Simulation summary

* Be₂TeSe [P4̄m2, no. 115], temperature: 300: Boltzmann equation in r²SCAN+rVV10 BTE-calculated mean phonon thermal conductivity κ_ph at room temperature using the r²SCAN functional 49.76 W/m·K, lattice thermal conductivity along the least conductive direction at room temperature (dispersion-corrected r2SCAN) 41.3 W/m·K, κ_L,max/κ_L,min at room temperature (r2SCAN, BTE) 1.31, mean fractional phonon linewidth at room temperature from r²SCAN Boltzmann transport calculations 0.29 %, Wigner coherence term as a fraction of the total lattice thermal conductivity at room temperature (r2SCAN, Boltzmann transport) 0.10 %